Computed values

We ran DFT (PBEsol) on In4P (space group P-3m1) and found that its formation energy from the elements is -0.01 eV/atom.

We ran HSE06 hybrid DFT on potassium hexafluorotantalate (KTaF₆) (space group R-3m) and found that its formation energy from the elements is -3.33 eV/atom.

We ran RPA@PBEsol on ordered RuNiCuAl₀.₅Ga₀.₅ (space group P4mm) (remark: doubtful: it includes the strain energy of another functional's geometry) and found that its formation energy from the elements is -0.13 eV/atom.

We ran PET-OMat-S (machine-learned potential) on zirconium molybdenum vanadium nitride (ZrMo₃V₂N₆) (space group P3m1) and found that its formation energy from the elements is -0.80 eV/atom.

We ran r2SCAN meta-GGA on cesium scandium telluride (CsScTe₂) (space group Ama2) and found that its formation energy from the elements is -1.38 eV/atom.

We ran r2SCAN meta-GGA on CrMo₂Si₂C₅ (space group P3m1) and found that its formation energy from the elements is 0.26 eV/atom.

When strontium molybdenum selenide (Sr₃MoSe₆) (space group C2/m) is calculated with DFT (PBEsol), the formation energy from the elements is -1.12 eV/atom.

When intermetallic Fe₁₄AlPb (space group Cmmm) is calculated with r2SCAN meta-GGA, the formation energy from the elements is 0.09 eV/atom.

We ran optPBE-vdW on intermetallic Pd₆NiGa (space group P4/mmm) and found that its formation energy from the elements is -0.19 eV/atom.

When CuGaSi2O6 (space group R3) is calculated with BLYP, the formation energy from the elements is -1.98 eV/atom.

We ran rev-vdW-DF2 on Sb₄S₂TeSeCl₄ (space group Cm) (remark: doubtful: it relaxed to a cell whose proportions differ from the given one's by over 8%) and found that its formation energy from the elements is -0.59 eV/atom.

We ran SevenNet-0 (machine-learned potential) on La₆GeBi₂ (space group Amm2) (remark: doubtful) and found that its formation energy from the elements is -0.73 eV/atom.

We ran r2SCAN+D3(BJ)-ATM on W4Se6TeS (space group P1) (remark: doubtful: it includes the strain energy of another functional's geometry) and found that its formation energy from the elements is -0.50 eV/atom.

When Ca₄PSe₂Cl (space group I4/mmm) is calculated with r2SCAN meta-GGA, the formation energy from the elements is -2.12 eV/atom.

We ran TM on intermetallic MnSn₆ (space group Cmcm) (remark: doubtful: it includes the strain energy of another functional's geometry) and found that its formation energy from the elements is 0.01 eV/atom.

When barium indium silicide (BaIn₆Si₂) (space group P4/mmm) is calculated with AM05 (remark: doubtful: it includes the strain energy of another functional's geometry), the formation energy from the elements is -0.09 eV/atom.

We ran BEEF-vdW on zirconium zinc tin carbide (Zr₄ZnSnC₂) (space group P-6m2) (remark: doubtful: it includes the strain energy of another functional's geometry) and found that its formation energy from the elements is -0.69 eV/atom.

When ordered ZnS₀.₇₅Te₀.₂₅ (space group Pm) is calculated with r2SCAN meta-GGA, the formation energy from the elements is -0.83 eV/atom.

We ran optB88-vdW on PbBi3O7 (space group C2221) (remark: doubtful: it includes the strain energy of another functional's geometry) and found that its formation energy from the elements is -1.17 eV/atom.

When magnesium indium tin oxide (MgIn₂SnO₆) (space group P-6m2) is calculated with r2SCAN meta-GGA, the formation energy from the elements is -1.92 eV/atom.

When intermetallic TaTiW₂Co₈ (space group P3m1) is calculated with r2SCAN meta-GGA, the formation energy from the elements is 0.06 eV/atom.

We ran HSE06 hybrid DFT on Sn₄SbAs₂ (space group Ama2) (remark: doubtful: it includes the strain energy of another functional's geometry) and found that its formation energy from the elements is 0.05 eV/atom.

We ran r2SCAN+rVV10 on Hf4TiCr (space group Amm2) (remark: doubtful: it includes the strain energy of another functional's geometry) and found that its formation energy from the elements is 0.16 eV/atom.

We ran PET-MAD-S 1.6 (machine-learned potential) on Nb3PbC (space group Cmcm) and found that its formation energy from the elements is -0.30 eV/atom.

When intermetallic La₄CuAg₅ (space group Amm2) is calculated with DFT (PBEsol), the formation energy from the elements is -0.22 eV/atom.

We ran r2SCAN meta-GGA on tin zirconium titanium oxide (SnZrTi₂O₈) (space group P422) and found that its formation energy from the elements is -2.99 eV/atom.

When NbSnS₃Se (space group P3m1) is calculated with vdW-DF (remark: doubtful: it includes the strain energy of another functional's geometry), the formation energy from the elements is -0.70 eV/atom.

When Pb₂ZnGe₂O₇ (space group P-42₁m) is calculated with MS2 (remark: doubtful: it includes the strain energy of another functional's geometry), the formation energy from the elements is -1.54 eV/atom.

We ran PET-MAD-S 1.6 (machine-learned potential) on Ga₂AlB₂N₅ (space group R3m) and found that its formation energy from the elements is -0.78 eV/atom.

We ran DFT (PBEsol) on calcium manganese phosphide (CaMn₂P₂) (space group I4/mmm) (spins ferromagnetic) and found that its formation energy from the elements is -0.86 eV/atom.

We ran RPA@r2SCAN on bismuth aluminum bromide (BiAlBr₆) (space group R-3) and found that its formation energy from the elements is -1.08 eV/atom.

When Ag2Cu5 (space group I4/mmm) (started as I4/mmm) is calculated with r2SCAN+D4, the formation energy from the elements is 0.06 eV/atom.